Crystal & Symmetry & Functional & Hole mass (at 5° from the normal to the ab plane) [m_e] & Hole mass (along b) [m_e] & Hole mass (at 5° from a) [m_e] \\
\hline
Rb$_2$NaLaCl$_6$ & No. 14 & r²SCAN+rVV10 & 16 & 16 & 18 \\